Simulation summary

CaAg5In7 (Imm2) by DFT-r2SCAN -> atomic volume 21.9 A^3/atom
Li3Pt2In3 (R3m) by DFT-r2SCAN -> real part of the dielectric constant at a wavelength of 633 nm -10, optical dielectric constant (imaginary part, 633 nm) 4.1
NbCoSi (Pnma) by DFT-r2SCAN -> R at λ = 450 nm 53 %, R at λ = 550 nm 55 %, R at λ = 633 nm 55 %, R at λ = 650 nm 55 %
L21 PrCu2In by DFT-r2SCAN -> occupation n_5d per Pr atom 2.7, Pr 5d-band center vs. EF (occupied states) -2.15 eV, occupation n_3d per Cu atom 9.7, Cu 3d-band center vs. EF (occupied states) -2.76 eV, occupation n_5s per In atom 1.2, In 5s-band center vs. EF (occupied states) -5.72 eV